Simulation summary

B3LYP-D4/C-PCM with 12 explicit outer waters predicts that the [YF2(H2O)6]⁺ cation in water (dodecahedral, singlet) has an average first-shell Y–F distance of 2.208 angstrom, a d_avg(Y–OH₂) of 2.461 angstrom, a number of hydrogen bonds donated to outer-sphere water molecules of 12 and a no. of H-bonds accepted from outer H₂O of 7.